Computed values

With PBEsol, we obtain for GeSiP2 in Cm a density of states within about 0.2 eV of the Fermi level of 0.194 states/eV per atom and a mean Fermi velocity of 13.11 10⁵ m/s.